crystal, symmetry, case, theory, remark, ¹¹⁵In hyperfine A-tensor eigenvalue with the smallest absolute value [MHz], principal ¹¹⁵In hyperfine coupling constant of intermediate magnitude [MHz], principal ¹¹⁵In hyperfine coupling constant of largest magnitude [MHz]
bixbyite In2O3, Ia-3, "S substituting for O, charge +1, spin 1/2, about C1 symmetry, nucleus: In with 5 O at 2.08 to 2.34 Å and 1 S at 2.36 Å, 2.36 Å from the atom with the most spin", DFT-HSE06, this charge is never the stable one; the isotropic part lacks core polarization, -30.0, -39.6, -46.0
InGaZnO4, P2/m, "antisite Ga on the Zn sublattice paired with an O interstitial, Ga and Zn ordered in rows, charge 0, spin 1/2, about C1 symmetry, nucleus: In with 6 O at 2.15 to 2.23 Å, 3.49 Å from the atom with the most spin", DFT-HSE06, this charge is never the stable one; the isotropic part lacks core polarization, 2.27, 2.37, 3.37